Calculated properties

At the PBEsol+DMFT level, W2HfVN4 (R3m) shows a calculated band gap of 0.00 eV.
According to rVV10, CH7P7O4 (No. 7) (-1% biaxial strain parallel to (100)) (remark: doubtful) has a hole mass (harmonic mean over directions) of 1.573 m_e.
At the r2SCAN level, CrF6Hf (No. 139) (opposite spins on successive (110) layers) shows a magnetic moment of 0.00 μB per atom.
At the PBEsol level, Fe2IrPt3Rh3 (No. 8) (+1.5% biaxial strain in (010), no Poisson relaxation) (remark: not the ground state) shows a density of states within about 0.2 eV of the Fermi level of 1.270 states/eV per atom, a spin polarisation near the Fermi level of 4.58 %, a largest spin moment on one atom of 2.986 μB, an energy relative to the unstrained cell of 10.93 meV/atom and a mean in-plane stress, positive in tension of 8.067 GPa.
At the TASK level, C4H5BrIN3 (No. 2) (remark: doubtful) shows an electron effective mass of 8.50 electron masses.
According to MACE-MPA-0 (machine-learned potential), Rh2Co (C2/m) (+1.5% uniaxial strain along [010]) has a volume of 13.3 Å³ per atom.
According to r2SCAN, CPt3 (No. 182) has a formation energy of 0.37 eV per atom.
According to HSE06, BiBrClO4SbSr2 (No. 6) (external pressure of 2 GPa) has a volume of 21.3 Å³ per atom.
According to PBEsol, CdLi2Se4Si (No. 31) has an onset of strong absorption (10 per μm) of 3.000 eV, a reflectance at 589 nm of 22.77 %, a refractive index at 589 nm of 2.825, an extinction coefficient at 589 nm of 0.027, a refractive index at 193 nm of 2.198 and an extinction coefficient at 193 nm of 1.756.
At the SevenNet-0 (machine-learned potential) level, Ni3Pt3Zn2 (No. 47) shows a shear modulus (Hill average) of 47.74 GPa, a Young's modulus (Hill average) of 132.6 GPa, a Poisson's ratio (Hill average) of 0.388, a longitudinal speed of sound in a polycrystal of 4.359 km/s, a transverse speed of sound in a polycrystal of 1.863 km/s and an elastic Debye temperature of 263.5 K.
At the r2SCAN level, BaIn4O8Pb (No. 6) shows a mean distance from the In site to its 4 nearest neighbours of 2.059 Å.
According to PET-OMat-S (machine-learned potential), AlGa2In3P6 (No. 6) has an elastic Debye temperature of 353.2 K.